First-principles data

Task: estimate the HSE06 with spin-orbit coupling where it matters, at 300 K result for CdCu$_{4}$S$_{8}$Si$_{2}$Zn in #111.
Answer: HSE06 hole DOS mass 1.40 m_0